r²SCAN predicts that Cu₂RhTi₂Ge₂Si₂ (P4/nmm, #129) has a density of 6.79 g/cm³, an energy above competing phases of 103 meV/atom, a cohesive energy of 4.85 eV/atom and a states at Fermi level of 0.42 per eV per atom.
r²SCAN+rVV10 predicts that Ag2Zn3SiAs4 (I41/a) has a density of 5.60 g/cm³ and a cohesive energy of 2.83 eV/atom.